First-principles data

- SnSSe [P6_3mc, #186], (0001) in-plane biaxial strain of +1.6%, no out-of-plane cell relaxation: PBE+D3(BJ) (remark: doubtful) mean electronic dielectric constant ε∞ 10.28
- ZnFe4VO8 [Imm2, #44]: PBE+U average volume per atom 11 A^3/atom